Calculated properties

## Ca$_{2}$PtSn [P2$_{1}$/m, monoclinic]
r2SCAN meta-GGA results
cell volume per atom: 27.3 Å³ per atom

## Sr$_{4}$VMoO$_{8}$ [C2/m, monoclinic]
r2SCAN+U shifted to the HSE06 gap results
long-wavelength refractive index: 2.40
high-frequency dielectric constant ε$_{∞}$: 5.77
double refraction at long wavelengths: 0.770
birefringence (λ = 589 nm): 0.744
photon energy at which the direct absorption coefficient reaches 1 μm⁻¹: 1.81 eV
calculated absorption threshold measured from the band-gap energy: 0.01 eV

## Hf3ZrGe2 [Fmm2]
r2SCAN meta-GGA results
nearest-neighbour spacing d(Ge–Ge): 2.66 Å
minimum Hf–Ge interatomic distance: 2.83 Å
minimum Zr–Ge interatomic distance: 2.84 Å

## UTcC$_{2}$ [Pnma, orthorhombic]
r2SCAN meta-GGA results
absolute value of the spin moment μ$_{S}$ at the U site (SOC included): 0.79 μB
total m$_{s}$ (with SOC): 0.97 μB per formula unit

## Ag$_{6}$CuF$_{12}$ [R$\bar{3}$, rhombohedral]
r2SCAN meta-GGA results
cell volume per atom: 14.2 Å³ per atom

## Sr$_{2}$Pd$_{4}$GeAs$_{3}$ [P$\bar{4}$m2, tetragonal]
r2SCAN meta-GGA results
C11: 133 GPa
C12: 59.5 GPa
C13: 84.2 GPa
C33: 137 GPa
C44: 33.2 GPa
C66: 23.8 GPa

## In$_{2}$SnSbTe$_{4}$ [P2/m, monoclinic]
r2SCAN+rVV10 results
bandwidth of hyperbolic dispersion: 0.00 eV
average imaginary part of the interband relative permittivity (800–2500 nm): 43

## quadruple perovskite Cu$_{3}$CdFe$_{4}$O$_{12}$
r2SCAN+U results
saturation magnetic polarisation J$_{s}$: 0.53 T
spin polarisation P(E$_{F}$): 100 %